With HSEsol, we obtain for Mg8HgCd23Se32 (space group P-42m) an E_form of -0.88 eV atom⁻¹.